Computed values

formula	space group	functional	remark	highest-frequency Γ mode without LO–TO splitting [cm^-1]
PbSn2Mg2Te5	I4mm	PET-OMat-S (machine-learned potential)	without LO-TO splitting	204
CuSnPAs	I212121	PET-OMat-S (machine-learned potential)	without LO-TO splitting	309